Computed values

Formula & Symmetry & Case & Theory & Remark & Result \\
\hline
Ga₂Se₃ & P2₁/m & - & a fit to the RPA's screening (on r2SCAN's bands) & - & inverse range of the screening 1.18 Å⁻¹ \\
FeVTe₂ & Pmna & - & r2SCAN+rVV10 & without spin-orbit coupling & calculated band gap 0.00 eV \\
Ba₂ScO₃F & Immm & - & HSE & - & calculated band gap 4.45 eV \\
YBiTe₃ & R3m & - & r2SCAN+rVV10 & - & bulk modulus 30 GPa \\
1T-CrTe₂ & - & orbitals: Cr Te & r2SCAN+rVV10 & - & depth of a free layer's highest filled level below the vacuum's 5.54 eV; step in the vacuum level across a free layer 0.00 eV; calculated excess of a free layer's band gap over the crystal's 0.00 eV; net moment of a free layer 21.4 μB per nm²; exfoliation energy 27.5 meV/Å² \\
RaBa(O2)2 & Cmmm & - & r2SCAN+rVV10 & - & shear modulus 40 GPa; Young's modulus 102 GPa \\
MgPd₅Hg₂ & Cmmm & - & r²SCAN & - & density 12.20 g/cm³; energy above competing phases -1 meV/atom; cohesive energy 3.25 eV/atom; states at Fermi level 0.31 per eV per atom \\
HgIn₄P₄S & R3m & - & r2SCAN+rVV10 & - & energy of formation -0.34 eV per atom \\
thiospinel CuZr₂S₄ & - & - & r²SCAN & - & volume 20.1 Å³ per atom \\
Pd₄GaSi & Pmc2₁ & (102) face & RPBE & on the PdGa side of (102), next to Pd & barrier to splitting gaseous CH4 in RPBE 1.40 eV; transition-state energy for splitting CH4 in RPBE 1.40 eV; energy of CH4's fragments side by side in RPBE 1.11 eV \\
Cu₂ZnGeTe₂S₂ & C2 & - & r²SCAN & - & net moment 0.00 μB per atom \\
CaGaN & P4/nmm & neutral nitrogen vacancy defect & r²SCAN & - & change of the net moment by a vacancy 0.00 μB \\
Rb₃YF₆ & Fm3̄m & (110) face & r2SCAN+rVV10 & a learned potential puts a cut that couldn't be used 0.07 J/m² lower; the crystal distorts in a learned potential & semilocal electron affinity 1.23 eV; semilocal ionisation energy 7.81 eV \\
GdYFe2O6 & Pmc21 & - & r²SCAN & the magnetic order is undecided & net moment 0.00 μB per atom \\
SrSiO₃ & P2₁2₁2₁ & - & r²SCAN & - & net moment 0.00 μB per atom \\
EuCuH₃ & Pm3̄m & - & r²SCAN & - & calculated band gap 0.00 eV \\
ScIn3Se6 & R3 & - & r²SCAN & - & volume 25.5 Å³ per atom \\
CoNiB & Fmmm & (113) surface & RPBE & - & adsorption energy of N by RPBE -0.13 eV \\
Ti₂ZnC MAX phase & - & - & DFT-LDA & - & energy of formation -0.58 eV per atom \\
ZrCuGa₂ & P4/mmm & - & r²SCAN & 36% if the elements aren't told apart & share of the equilibrium shape on its main form of face 29.3 % \\
MgCd3S4 & P-43m & - & r2SCAN with spin-orbit coupling & - & valley splitting of the valence edge in r2SCAN 0.000 meV \\
Bi₄O₇ & P1̄ & - & r²SCAN & - & density 9.14 g/cm³; energy above competing phases -14 meV/atom; cohesive energy 3.80 eV/atom \\
ZrPd6Bi & Fm-3m & (110) surface & r²SCAN & - & work function 4.25 eV \\
SrCa₇Zr₁₂O₃₂ & Cm & - & r²SCAN & - & bulk modulus 121 GPa \\